Within LAK ΔSCF on r2SCAN geometries, an In atom (neighbours O at 2.03, 2.10 and 2.14 Å; H at 1.74 Å; nearest metal Zn at 3.25 Å; 1.74 Å from the defect) at an O vacancy holding one H (charge -1; as H on metal; the missing O was bonded to 3 In; nearest metals In at 1.8 Å, In at 2.1 Å, In at 2.7 Å, In at 3.5 Å and In at 3.6 Å) in amorphous In-Zn oxide (In:Zn = 2:1) (remark: not checked against measurements; a learned potential made the glass; it may ionize in a larger cell; metals trap two of the electrons, and in HSE06 such forms are almost never as stable as charge +1; without the cell's charged background, about 0.2 eV higher per unit of positive charge) is found to have an In 3d BE shift vs. mean In BE of the defect-free film of -0.15 eV.
An In atom (with a share of the trapped electrons; neighbours O at 2.11, 2.13 and 2.13 Å; nearest metal Ga at 2.63 Å; 1.46 Å from the defect) at an O vacancy (charge 0; the missing O was bonded to 2 In and 1 Ga; nearest metals In at 1.5 Å, Ga at 1.7 Å, Zn at 2.5 Å, In at 2.7 Å and Ga at 3.0 Å) in amorphous InGaZnO4 of low density (4.75 g/cm³) was studied in HSE06 ΔSCF on r2SCAN geometries (remark: not checked against measurements; a learned potential made the glass; includes a lasting rearrangement of the glass), where its In 3d BE shift vs. mean In BE of the defect-free film equals -0.10 eV.